CdGeNa<sub>2</sub>S<sub>3</sub>Se (Cm) by DFT (LDA) (remark: doubtful: it includes the strain energy of another functional's geometry) -> alloy formation enthalpy from the I$\bar{4}$2m parent compounds Na$_2$CdGeSe$_4$ and Na$_2$CdGeS$_4$ 3.820 meV per atom